First-principles data

K2NiF4-type rubidium tetrafluorozincate / HSE12 (remark: without LO-TO splitting) / highest optical phonon frequency at Γ 353 cm-1
CCo2NiSc (#123) / HSE06 / volume 10.9 Å^3/atom
CaRaSe2 (#166), fixed RaPbSe2 cell / PBEsol / static dielectric constant κ 15.1
InKTe2 (#119) / WC / theoretical band gap Eg 0.42 eV
Cd2HgTe4Zn (#115) / PBEsol / bulk modulus B0 44 GPa
Hg2SnTe4Zn (#115) / MS-B86bl / E_form -0.18 eV atom⁻¹
CuPt3 (#139) / PBEsol (remark: without LO-TO splitting) / highest optical phonon frequency at Γ 207 cm-1
Ca3Se2Te (#164) / r²SCAN / E_form -2.17 eV atom⁻¹